Calculated properties

In-Ga-Zn oxide (amorphous, 1:2:1 metal atomic ratio), In atom (bonded to 6 O; 2.61 Å from the defect) at interstitial H (charge +1; as a hydroxyl; nearest metals Ga at 2.3 Å, In at 2.6 Å, Ga at 2.8 Å, Ga at 2.8 Å and Ga at 2.9 Å) / LAK on r²SCAN geometries (remark: such values missed their lab check, which had only other elements; a learned potential made the glass) / quadrupole coupling C_Q of ¹¹⁵In: 173 MHz